Computed values

With harmonic transition-state theory on optB88-vdW//rev-vdW-DF2, we obtain for the dissociation of adsorbed SiH₃N(CH₃)₂ into adsorbed SiH₂N(CH₃)₂ and H on CO-precovered Ni/Si-terminated NiSi(111) (8.6 CO/nm²) (A = 1.16 nm²) (remark: the same calculation in rev-vdW-DF2 missed its lab check on clean surfaces' barriers; the surface itself rearranges; the barrier may be too high, as the path starts above the reactants' lowest state; the layer rearranges into a higher form than its reference, and a lower one may exist; may be too fast, as any rise to the separated fragments isn't counted) a log₁₀ of the forward rate constant kf (s⁻¹) at 200 °C of 1.5, a log₁₀ of the forward rate constant kf (s⁻¹) at 300 °C of 3.3 and a log₁₀ of the forward rate constant kf (s⁻¹) at 400 °C of 4.5. Calculations on the reaction CH3CH2CH2CH2* → CH3CH2CH2CH* + H* on Al/Cu-terminated η2-CuAl(001) (axes b < c < a) with harmonic transition-state theory on r2SCAN+rVV10//rev-vdW-DF2 (remark: the same calculation in rev-vdW-DF2 missed its lab check on barriers; the barrier may be too low, as DFT didn't follow the whole path) yield a log₁₀ of the forward rate constant kf (s⁻¹) at 200 °C of -5.8, a log₁₀ of the forward rate constant kf (s⁻¹) at 300 °C of -2.5, a log₁₀ of the forward rate constant kf (s⁻¹) at 400 °C of -0.3 and a base-10 logarithm of the per-site reverse rate constant in s⁻¹ at 300 °C and unit coverages of 3.1. With harmonic transition-state theory on RPBE//rev-vdW-DF2, we obtain for HI* → H* + I* on CH₂CHCH₂-precovered Mo(110) (2.7 CH₂CHCH₂/nm²) (A = 1.12 nm²) a log₁₀ of the forward rate constant kf (s⁻¹) at 200 °C of 9.9, a log₁₀ of the forward rate constant kf (s⁻¹) at 300 °C of 10.4, a log₁₀ of the forward rate constant kf (s⁻¹) at 400 °C of 10.8 and a base-10 logarithm of the per-site reverse rate constant in s⁻¹ at 300 °C and unit coverages of -10.0. Calculations on the reaction CH3CH2OH* → CH3CHOH* + H* on Ru(0001) precovered with 1.3 dmbd per nm² (1.59 nm² cell, dmbd: 2,3-dimethylbutadiene) with harmonic transition-state theory on rev-vdW-DF2 (remark: this method missed its lab check on clean surfaces' barriers) yield a log₁₀ of the forward rate constant kf (s⁻¹) at 200 °C of 6.0, a log₁₀ of the forward rate constant kf (s⁻¹) at 300 °C of 7.1, a log₁₀ of the forward rate constant kf (s⁻¹) at 400 °C of 7.9 and a base-10 logarithm of the per-site reverse rate constant in s⁻¹ at 300 °C and unit coverages of 5.4. Calculations on cyclo[C(CH₃)(SiI₂)CHCHCHCH]* → cyclo[C(CH₃)(SiI)CHCHCHCH]* + I* on the Si-terminated ZrSi₂(021) surface (axes c < a < b) with harmonic transition-state theory on RPBE//rev-vdW-DF2 (remark: the saddle has no imaginary mode on a rigid slab; the barrier may be too low, as DFT didn't follow the whole path) yield a log₁₀ of the forward rate constant kf (s⁻¹) at 200 °C of 12.4, a log₁₀ of the forward rate constant kf (s⁻¹) at 300 °C of 12.5, a log₁₀ of the forward rate constant kf (s⁻¹) at 400 °C of 12.5 and a base-10 logarithm of the per-site reverse rate constant in s⁻¹ at 300 °C and unit coverages of 1.3. Calculations on the reaction Ir(MeCp)(chd)* → Ir(chd)* + (MeCp)* on Ir(111) precovered with 5.6 CO per nm² (1.61 nm² cell, chd: 1,3-cyclohexadiene) with harmonic transition-state theory on RPBE//rev-vdW-DF2 (remark: includes a transfer of charge that depends on the cell, and is probably overstated; DFT didn't follow the whole path; the reactant is unbound in this method, so this means little) yield a log₁₀ of the forward rate constant kf (s⁻¹) at 200 °C of -5.1, a log₁₀ of the forward rate constant kf (s⁻¹) at 300 °C of -2.1 and a log₁₀ of the forward rate constant kf (s⁻¹) at 400 °C of 0.1. Calculations on the reaction CoCp(CO)2* → CoCp(CO)* + CO* on Si-terminated CoSi2(111) precovered with 6.1 Co per nm² (A = 1.49 nm²) with harmonic transition-state theory on r2SCAN+rVV10//rev-vdW-DF2 (remark: the same calculation in rev-vdW-DF2 missed its lab check on clean surfaces' barriers; may include the slab's own magnetism; an adsorbed state may be short-lived; it may split as it lands; may be too fast, as any rise to the separated fragments isn't counted) yield a log₁₀ of the forward rate constant kf (s⁻¹) at 200 °C of 12.4, a log₁₀ of the forward rate constant kf (s⁻¹) at 300 °C of 12.5 and a log₁₀ of the forward rate constant kf (s⁻¹) at 400 °C of 12.6. Calculations on CH₃CCHC(CH₃)O* → CH₃CCHCCH₃* + O*, Al/Cu-terminated θ-CuAl₂(101) with harmonic transition-state theory on rev-vdW-DF2 (remark: this method missed its lab check on barriers; the surface itself rearranges) yield a log₁₀ of the forward rate constant kf (s⁻¹) at 200 °C of 7.6, a log₁₀ of the forward rate constant kf (s⁻¹) at 300 °C of 8.7, a log₁₀ of the forward rate constant kf (s⁻¹) at 400 °C of 9.5 and a base-10 logarithm of the per-site reverse rate constant in s⁻¹ at 300 °C and unit coverages of -1.0. With harmonic transition-state theory on rev-vdW-DF2, we obtain for the reaction SiHF2* → SiF2* + H* on Si-terminated Mo5Si3(110) (remark: this method missed its lab check on barriers) a log₁₀ of the forward rate constant kf (s⁻¹) at 200 °C of 5.2, a log₁₀ of the forward rate constant kf (s⁻¹) at 300 °C of 6.7, a log₁₀ of the forward rate constant kf (s⁻¹) at 400 °C of 7.7 and a base-10 logarithm of the per-site reverse rate constant in s⁻¹ at 300 °C and unit coverages of 5.8. With harmonic transition-state theory on optB88-vdW//rev-vdW-DF2, we obtain for the reaction Ti(CH3)2Cp2* → Ti(CH3)2(Cp)* + (Cp)* on Si-terminated TiSi(210) (axes b < c < a) (remark: the same calculation in rev-vdW-DF2 missed its lab check on barriers; DFT didn't follow the whole path; the saddle is mainly another motion than the bond's breaking) a log₁₀ of the forward rate constant kf (s⁻¹) at 200 °C of 0.0, a log₁₀ of the forward rate constant kf (s⁻¹) at 300 °C of 2.3, a log₁₀ of the forward rate constant kf (s⁻¹) at 400 °C of 3.9, a base-10 logarithm of the per-site reverse rate constant in s⁻¹ at 300 °C and unit coverages of -6.3 and a log10 of the reactive sticking probability at 300 °C of -5.5. With harmonic transition-state theory on rev-vdW-DF2, we obtain for the surface step Si₃H₈* → SiH₃SiH₂* + SiH₃* on Si-terminated tetragonal MoSi₂(112) with a preadsorbed Br coverage of 6.5 nm⁻² (A = 1.24 nm²) (remark: this method missed its lab check on clean surfaces' barriers; the surface itself rearranges; the layer has a lower arrangement that the search missed; the barrier may be too high, as the path starts above the reactants' lowest state; the layer rearranges into a higher form than its reference, and a lower one may exist) a log₁₀ of the forward rate constant kf (s⁻¹) at 200 °C of -8.1, a log₁₀ of the forward rate constant kf (s⁻¹) at 300 °C of -4.8 and a log₁₀ of the forward rate constant kf (s⁻¹) at 400 °C of -2.5. Calculations on Al(CH₃O)(CH₃)₂* → Al(CH₃O)(CH₃)* + CH₃* on D0₂₃ ZrAl₃(110) (Al-terminated) with harmonic transition-state theory on RPBE//rev-vdW-DF2 (remark: no saddle, as the path falls straight to the products) yield a log₁₀ of the forward rate constant kf (s⁻¹) at 200 °C of 13.0, a log₁₀ of the forward rate constant kf (s⁻¹) at 300 °C of 13.1, a log₁₀ of the forward rate constant kf (s⁻¹) at 400 °C of 13.1, a base-10 logarithm of the per-site reverse rate constant in s⁻¹ at 300 °C and unit coverages of 9.7 and a log10 of the reactive sticking probability at 300 °C of 0.0. With harmonic transition-state theory on r2SCAN+rVV10//rev-vdW-DF2, we obtain for loss of H from Mo(N(CH₃)₂)3(NH₃)* to give Mo(N(CH₃)₂)3(NH₂)* + H* on Mo/N-terminated β-Mo₂N(001) (remark: the same calculation in rev-vdW-DF2 missed its lab check on barriers; may include the slab's own magnetism; the barrier may be too low, as DFT didn't follow the whole path) a log₁₀ of the forward rate constant kf (s⁻¹) at 200 °C of 4.2, a log₁₀ of the forward rate constant kf (s⁻¹) at 300 °C of 5.6, a log₁₀ of the forward rate constant kf (s⁻¹) at 400 °C of 6.5 and a base-10 logarithm of the per-site reverse rate constant in s⁻¹ at 300 °C and unit coverages of -3.5. Calculations on the reaction Rh(C2H4)2(acac)* → Rh(CH3C(O)CHC(CH2)O)(C2H4)2* + H* on Rh(211) precovered with 4.5 Si per nm² (1.78 nm² cell, acac: acetylacetonate) with harmonic transition-state theory on r2SCAN+rVV10//rev-vdW-DF2 (remark: the same calculation in rev-vdW-DF2 missed its lab check on clean surfaces' barriers; the slab's lower magnetic state isn't used; may be too fast, as any rise to the separated fragments isn't counted) yield a log₁₀ of the forward rate constant kf (s⁻¹) at 200 °C of 8.2, a log₁₀ of the forward rate constant kf (s⁻¹) at 300 °C of 9.0, a log₁₀ of the forward rate constant kf (s⁻¹) at 400 °C of 9.7 and a log10 of the reactive sticking probability at 300 °C of 0.0. Calculations on the reaction Ni(CH2CHCH2)2* → Ni(CH2CHCH2)(CH2CCH2)* + H* on Ni-terminated δ-Ni2Si(100) (axes b < a < c) precovered with 7.6 H per nm² (1.05 nm² cell) with harmonic transition-state theory on r2SCAN+rVV10//rev-vdW-DF2 (remark: the same calculation in rev-vdW-DF2 missed its lab check on clean surfaces' barriers; the layer rearranges into a higher form than its reference, and a lower one may exist; the barrier may be too low, as DFT didn't follow the whole path; may be too fast, as any rise to the separated fragments isn't counted) yield a log₁₀ of the forward rate constant kf (s⁻¹) at 200 °C of 4.5, a log₁₀ of the forward rate constant kf (s⁻¹) at 300 °C of 6.0, a log₁₀ of the forward rate constant kf (s⁻¹) at 400 °C of 7.1 and a common logarithm of the reaction probability per surface collision from the gas phase at 300 °C, layer blocking not included of 0.0. With harmonic transition-state theory on optB88-vdW//rev-vdW-DF2, we obtain for the reaction Ti(N(CH3)2)2Cl2* → Ti(CH3NCH2)(N(CH3)2)Cl2* + H* on Al-terminated Al3Ti(110) precovered with 2.9 CH3CH(CH2)CH3 per nm² (A = 1.4 nm²) (remark: the same calculation in rev-vdW-DF2 missed its lab check on clean surfaces' barriers; the layer rearranges into a higher form than its reference, and a lower one may exist; the search may have missed a lower arrangement of the layer; may be too fast, as any rise to the separated fragments isn't counted) a log₁₀ of the forward rate constant kf (s⁻¹) at 200 °C of -2.1, a log₁₀ of the forward rate constant kf (s⁻¹) at 300 °C of 0.6, a log₁₀ of the forward rate constant kf (s⁻¹) at 400 °C of 2.5 and a common logarithm of the reaction probability per surface collision from the gas phase at 300 °C, layer blocking not included of -12.1. With harmonic transition-state theory on optB88-vdW//rev-vdW-DF2, we obtain for the reaction Al(N(CH3)2)2(Me-amd)* → Al(N(CH3)2)2* + Me-amd* on Al-terminated NiAl(100) (Me-amd: N,N'-dimethylacetamidinate) (remark: the same calculation in rev-vdW-DF2 missed its lab check on barriers; the barrier may be far too high, as the path may not begin at the reactant's lowest pose) a log₁₀ of the forward rate constant kf (s⁻¹) at 200 °C of 6.2, a log₁₀ of the forward rate constant kf (s⁻¹) at 300 °C of 7.4, a log₁₀ of the forward rate constant kf (s⁻¹) at 400 °C of 8.3, a base-10 logarithm of the per-site reverse rate constant in s⁻¹ at 300 °C and unit coverages of 5.3 and a log10 of the reactive sticking probability at 300 °C of 0.0. With harmonic transition-state theory on optB88-vdW//rev-vdW-DF2, we obtain for the reaction SiH3N(CH3)2* → N(CH3)2* + SiH3* on Si-terminated NbSi2(10-12) precovered with 5.2 I per nm² (1.53 nm² cell) (remark: the same calculation in rev-vdW-DF2 missed its lab check on clean surfaces' barriers; an adsorbed state may be short-lived; the layer rearranges into a higher form than its reference, and a lower one may exist; may be too fast, as any rise to the separated fragments isn't counted; further bonds break past the saddle) a log₁₀ of the forward rate constant kf (s⁻¹) at 200 °C of -4.1, a log₁₀ of the forward rate constant kf (s⁻¹) at 300 °C of -1.4 and a log₁₀ of the forward rate constant kf (s⁻¹) at 400 °C of 0.6. Calculations on Co(CH₂CHCH₂)(CO)₃* + H* -> Co(CO)₃* + CH₃CHCH₂* on Co/Si-terminated CoSi(100), H precoverage 15.4 per nm² (A = 1.56 nm²) with harmonic transition-state theory on r2SCAN+rVV10//rev-vdW-DF2 (remark: the same calculation in rev-vdW-DF2 missed its lab check on clean surfaces' barriers; an adsorbed state may be short-lived; the barrier may be too low, as DFT didn't follow the whole path; only an estimate, as no saddle converged; the slab's lower magnetic state isn't used; may be too fast, as any rise to the separated fragments isn't counted; further bonds break past the saddle) yield a log10 k_fwd (s⁻¹ per site, unit coverages) at 200 °C of 2.9, a log10 k_fwd (s⁻¹ per site, unit coverages) at 300 °C of 5.1 and a log10 k_fwd (s⁻¹ per site, unit coverages) at 400 °C of 6.6. Calculations on the reaction Al(CH3)(Cp)* → Al(Cp)* + CH3* on Al/Rh-terminated RhAl(110) with harmonic transition-state theory on optB88-vdW//rev-vdW-DF2 (remark: the same calculation in rev-vdW-DF2 missed its lab check on barriers; an adsorbate's ring lies on the surface, and has nearly left its metal) yield a log₁₀ of the forward rate constant kf (s⁻¹) at 200 °C of 3.2, a log₁₀ of the forward rate constant kf (s⁻¹) at 300 °C of 5.1 and a log₁₀ of the forward rate constant kf (s⁻¹) at 400 °C of 6.4. Calculations on the reaction CH3* → CH2* + H* on Al/Co-terminated CoAl(110) precovered with 7.7 CH3 per nm² (0.91 nm² cell) with harmonic transition-state theory on RPBE//rev-vdW-DF2 (remark: the program warned about an electronic state) yield a log₁₀ of the forward rate constant kf (s⁻¹) at 200 °C of 8.1, a log₁₀ of the forward rate constant kf (s⁻¹) at 300 °C of 9.0 and a log₁₀ of the forward rate constant kf (s⁻¹) at 400 °C of 9.6. With harmonic transition-state theory on r2SCAN+rVV10//rev-vdW-DF2, we obtain for the reaction iPr-amd* → CH3CH(CH3)NCCH3* + CH3CH(CH3)N* on Al-terminated Ni2Al3(10-11) (iPr-amd: N,N'-diisopropylacetamidinate) (remark: the same calculation in rev-vdW-DF2 missed its lab check on barriers) a log₁₀ of the forward rate constant kf (s⁻¹) at 200 °C of 7.2, a log₁₀ of the forward rate constant kf (s⁻¹) at 300 °C of 8.1, a log₁₀ of the forward rate constant kf (s⁻¹) at 400 °C of 8.7 and a base-10 logarithm of the per-site reverse rate constant in s⁻¹ at 300 °C and unit coverages of -0.7. With harmonic transition-state theory on optB88-vdW//rev-vdW-DF2, we obtain for the dissociation of adsorbed SiH₂Cl₂ into adsorbed SiHCl₂ and H on the F-covered, Si-terminated Mo₃Si(110) surface (14.8 F nm⁻²) (A = 1.35 nm²) (remark: the same calculation in rev-vdW-DF2 missed its lab check on clean surfaces' barriers; the surface itself rearranges; the layer rearranges into a lower form than its reference; it may split as it lands; the layer has a lower arrangement that the search missed; counts from the reactant's rearranged layer; may include a further rebuilding of the surface) a log₁₀ of the forward rate constant kf (s⁻¹) at 200 °C of -5.0, a log₁₀ of the forward rate constant kf (s⁻¹) at 300 °C of -2.1 and a log₁₀ of the forward rate constant kf (s⁻¹) at 400 °C of 0.0. With harmonic transition-state theory on RPBE//rev-vdW-DF2, we obtain for the reaction SiH3Cl* → SiH2Cl* + H* on Si-terminated TaSi2(10-12) precovered with 9.2 Cl per nm² (1.53 nm² cell) (remark: the surface itself rearranges; the layer rearranges into a lower form than its reference; the layer has a lower arrangement that the search missed; the barrier may be too high, as the path starts above the reactants' lowest state; counts from the reactant's rearranged layer; the top may be too high, as its layer is in a higher form than the reactant's; may include a further rebuilding of the surface; the layer is metastable; the reactant is unbound in this method, so this means little) a log₁₀ of the forward rate constant kf (s⁻¹) at 200 °C of -15.1, a log₁₀ of the forward rate constant kf (s⁻¹) at 300 °C of -10.5 and a log₁₀ of the forward rate constant kf (s⁻¹) at 400 °C of -7.3. With harmonic transition-state theory on RPBE//rev-vdW-DF2, we obtain for the reaction CH3Cl* → CH3* + Cl* on Hf/N-terminated HfN(100) a log₁₀ of the forward rate constant kf (s⁻¹) at 200 °C of 12.1, a log₁₀ of the forward rate constant kf (s⁻¹) at 300 °C of 12.2, a log₁₀ of the forward rate constant kf (s⁻¹) at 400 °C of 12.4, a base-10 logarithm of the per-site reverse rate constant in s⁻¹ at 300 °C and unit coverages of -15.1 and a log10 of the reactive sticking probability at 300 °C of -3.1. With harmonic transition-state theory on RPBE//rev-vdW-DF2, we obtain for the decomposition of SiBr₂Cl* to SiBr₂* and Cl* on the Sc/Si-terminated (010) surface of ScSi indexed with c < a < b (remark: the barrier may be too low, as DFT didn't follow the whole path) a log₁₀ of the forward rate constant kf (s⁻¹) at 200 °C of 11.3, a log₁₀ of the forward rate constant kf (s⁻¹) at 300 °C of 11.5, a log₁₀ of the forward rate constant kf (s⁻¹) at 400 °C of 11.6 and a base-10 logarithm of the per-site reverse rate constant in s⁻¹ at 300 °C and unit coverages of 0.6. With harmonic transition-state theory on optB88-vdW//rev-vdW-DF2, we obtain for the reaction Pt(MeCp)* → Pt(cyclo[C(CH2)CHCHCHCH])* + H* on Pt(111) (remark: the same calculation in rev-vdW-DF2 missed its lab check on barriers; the barrier may be too low, as DFT didn't follow the whole path) a log₁₀ of the forward rate constant kf (s⁻¹) at 200 °C of 5.4, a log₁₀ of the forward rate constant kf (s⁻¹) at 300 °C of 6.6 and a log₁₀ of the forward rate constant kf (s⁻¹) at 400 °C of 7.5. Calculations on the reaction Sc(acac)3* → Sc(CH3C(O)CHC(CH2)O)(acac)2* + H* on Al/Sc-terminated Al3Sc(111) precovered with 3.4 C2H5 per nm² (2.03 nm² cell, acac: acetylacetonate) with harmonic transition-state theory on optB88-vdW//rev-vdW-DF2 (remark: the same calculation in rev-vdW-DF2 missed its lab check on clean surfaces' barriers; the layer rearranges into a higher form than its reference, and a lower one may exist; may be too fast, as any rise to the separated fragments isn't counted) yield a log₁₀ of the forward rate constant kf (s⁻¹) at 200 °C of 3.9, a log₁₀ of the forward rate constant kf (s⁻¹) at 300 °C of 5.6 and a log₁₀ of the forward rate constant kf (s⁻¹) at 400 °C of 6.9. With harmonic transition-state theory on r2SCAN+rVV10//rev-vdW-DF2, we obtain for the reaction Ru(chd)(CO)3* → Ru(cyclo[CH2CHCHCHCHCH])(CO)3* + H* on Al-terminated RuAl(100) precovered with 16.1 H per nm² (1.61 nm² cell, chd: 1,3-cyclohexadiene) (remark: the same calculation in rev-vdW-DF2 missed its lab check on clean surfaces' barriers; may be too fast, as any rise to the separated fragments isn't counted) a log₁₀ of the forward rate constant kf (s⁻¹) at 200 °C of 3.0, a log₁₀ of the forward rate constant kf (s⁻¹) at 300 °C of 4.8 and a log₁₀ of the forward rate constant kf (s⁻¹) at 400 °C of 6.0. Calculations on the reaction Ti(N(CH3)2)4* → Ti(CH3NCH2)(N(CH3)2)3* + H* on Si-terminated C54-TiSi2(111) precovered with 8.8 Cl per nm² (A = 1.82 nm²) with harmonic transition-state theory on RPBE//rev-vdW-DF2 (remark: the surface itself rearranges; an adsorbed state may be short-lived; only a state on top of the layer, and a chemisorbed one may have been missed; the layer has a lower arrangement that the search missed; the layer rearranges into a higher form than its reference, and a lower one may exist; may include a further rebuilding of the surface; may be too fast, as any rise to the separated fragments isn't counted; the reactant is unbound in this method, so this means little) yield a log₁₀ of the forward rate constant kf (s⁻¹) at 200 °C of -25.2, a log₁₀ of the forward rate constant kf (s⁻¹) at 300 °C of -19.3 and a log₁₀ of the forward rate constant kf (s⁻¹) at 400 °C of -15.1. Calculations on the reaction Al(Me-amd)* → Al* + Me-amd* on Cu(111) (Me-amd: N,N'-dimethylacetamidinate) with harmonic transition-state theory on rev-vdW-DF2 (remark: this method missed its lab check on barriers; DFT didn't follow the whole path) yield a log₁₀ of the forward rate constant kf (s⁻¹) at 200 °C of -4.6, a log₁₀ of the forward rate constant kf (s⁻¹) at 300 °C of -1.8, a log₁₀ of the forward rate constant kf (s⁻¹) at 400 °C of 0.1 and a base-10 logarithm of the per-site reverse rate constant in s⁻¹ at 300 °C and unit coverages of 11.7. With harmonic transition-state theory on rev-vdW-DF2, we obtain for the reaction Ti(CH3)(Cp)* → Ti(Cp)* + CH3* on Si/Ti-terminated Ti5Si3(0001) (remark: this method missed its lab check on barriers; the program warned about an electronic state) a log₁₀ of the forward rate constant kf (s⁻¹) at 200 °C of 6.2, a log₁₀ of the forward rate constant kf (s⁻¹) at 300 °C of 7.5, a log₁₀ of the forward rate constant kf (s⁻¹) at 400 °C of 8.4 and a base-10 logarithm of the per-site reverse rate constant in s⁻¹ at 300 °C and unit coverages of 0.6.